- Ba2CuZn3Ge4 (space group P-4m2): r2SCAN g(EF) 0.30 per eV per atom
- NiAuBi2 (space group P-3m1): r2SCAN cell volume per atom 22 Å³ per atom
- PdCuAgAu (space group P4mm): r2SCAN lightness (L*) 84, CIELAB a* (+ red, − green) 1, color parameter b* 7, CIELAB chroma 7
- CsPaH2Cl8 (space group P-1): r²SCAN+rVV10 cell volume per atom 27 Å³ per atom